Simulation summary

[PBEsol+DMFT] FeCo2Ga (P4/mmm, No. 123): long-time d-shell moment in the paramagnet (maximum over sites) = 2.466 μ_B, maximum instantaneous local moment of a d shell = 2.696 μ_B
[PBEsol+DMFT] C12H11Cl3CoN6 (P-1, No. 2), 2 GPa: long-time d-shell moment in the paramagnet (maximum over sites) = 2.826 μ_B, maximum instantaneous local moment of a d shell = 2.860 μ_B
[PBEsol+DMFT] CoPtAl2 (P21, No. 4), -1.5% uniaxial deformation along [100]: long-time d-shell moment in the paramagnet (maximum over sites) = 0.412 μ_B, maximum instantaneous local moment of a d shell = 1.382 μ_B, quasiparticle mass renormalisation = 1.557
[PBEsol+DMFT] SrCoGaO6 (P-31c, No. 163): long-time d-shell moment in the paramagnet (maximum over sites) = 1.508 μ_B, maximum instantaneous local moment of a d shell = 2.176 μ_B